First-principles data

With r2SCAN+rVV10, we obtain for a surface Ru atom (bonded to H and 9 Ru, and to Si of the adsorbate; 1.2 Å below the adsorbate-free surface's top heavy atom) beside intact adsorbed SiH2(NMe2)2 on Ru(0001)-p(2×2)-O (θ = 1/4, hcp sites) (coverage 0.99 per nm²) (remark: at best metastable, as a reacted form is lower; a bond of the surface opens) a bond length Ru-H of 1.69 Å, a shortest bond length Ru-Ru of 2.58 Å, a longest bond length Ru-Ru of 2.81 Å and a bond length Ru-Si (to the adsorbate) of 2.64 Å.